Simulation summary

r2SCAN meta-GGA run on CeMgPa2O8 [I-4m2] finished: nearest neighbours (Pa–O) = 2.28 Å, nearest neighbours (Mg–O) = 2.32 Å, nearest neighbours (Ce–O) = 2.33 Å
r2SCAN meta-GGA run on Ti2Pd3Au6 [C2/m] finished: elastic constant (C44) = 88.5 GPa, elastic constant (C55) = 45.1 GPa, elastic constant (C66) = 81.5 GPa, elastic constant (C15) = -3.5 GPa, elastic constant (C25) = -1.2 GPa, elastic constant (C35) = 2.9 GPa
r²SCAN+U run on Sr3Ni2O6 [I4/mmm] finished: mean Bader basin volume (Sr) = 15.8 Å³, mean Bader basin volume (Ni) = 9.1 Å³, mean Bader basin volume (O) = 13.3 Å³
r2SCAN meta-GGA run on FrLiCO3 [P2_1/c] finished: field gradient Vzz (Fr) = 13.7 ×10²¹ V/m², field gradient's asymmetry (Fr) = 0.78, field gradient Vzz (Li) = -0.061 ×10²¹ V/m², field gradient's asymmetry (Li) = 0.81, quadrupole coupling size (Li) = 0.059 MHz, highest NQR line (Li) = 0.032 MHz